Simulation summary

## TiNbGe (P4/nmm), (101) slab, 9.7 Å slab
HISS results
computed bandgap energy: 0.00 eV